Simulation summary

Task: estimate the r2SCAN result for Zr substituting for Ni at the Σ5 (210)[001] symmetric tilt grain boundary in NiAl with the CsCl structure (Ni-site substitution at the site of greatest compression, GB area per solute 0.73 nm²) (remark: not checked against measurements; a lower, rearranged form isn't counted).
Answer: segregation energy E_seg (zero: solute substituting in bulk NiAl, negative: bound) -1.35 eV